Computed values

crystal, space group, method, calculated band gap [eV], measured
pyrochlore Lu2Ge2O7, Fd-3m, DFT-HSE06, 5.3, -
Cs3Ta2As4O12Cl, P-1, DFT-HSE06, 4.5, -
NaLiNb2Te4, C2/m, DFT-HSE06, 0.0, -
Al₄Zn₈Ag₃TlTe₁₆, "P-4m2, tetragonal", HSEsol, 0.1, -
MoO₃, "I23, cubic", DFT-HSE06, 2.8, "MoO3 (α): band gap 3.0 eV (approximate, reported values vary from 2.7 to 3.2 eV)"
NiAs-type MgSe, -, DD-r2SCANH with spin-orbit coupling, 3.9, "MgSe (zinc blende, F-43m): band gap 4.05 eV (300 K)"
BeHg₃Te₄, "P-43m, cubic", DFT-HSE06, 0.9, -
Be₂ZnMgTe₄, "Pc, monoclinic", DD-r2SCANH with spin-orbit coupling, 3.0, -